Q: What does r2SCAN+rVV10 give for AsSe$_2$ in C2?
A: The computed excess of a free layer's least direct gap over its band gap is 0.15 eV, the depth of a free layer's highest filled level below the vacuum's is 5.47 eV, the step in the vacuum level across a free layer is 0.00 eV, the computed excess of a free layer's band gap over the crystal's is 0.73 eV and the net moment of a free layer is 0 μB per nm².